LiNbO3 (Pm), P substituting for O (2-fold site), 1 in 18 by LAK (remark: doubtful: it includes the strain energy of another functional's geometry) => energy of substitution 5.92 eV
Fe4Pd4Ni5 (100) surface (I4/m), 14.0 Å thick by DFT-PBEsol => electronic DOS in a window of about ±0.2 eV centered on the Fermi energy 0.841 states/eV per atom, spin polarization P close to the Fermi level -67.10 %, largest local spin magnetic moment μ_spin 3.147 Bohr magnetons
Hg2ZnTe3 (I-4m2), Sb substitutional on Te (SbTe) (next to 4 Hg), substituted fraction x = 1/15 by PET-OMAD-S (machine-learned potential) => energy of substitution 0.77 eV
SnGe5S6, sheet by WC (remark: doubtful) => conduction band minimum below the vacuum level 3.45 eV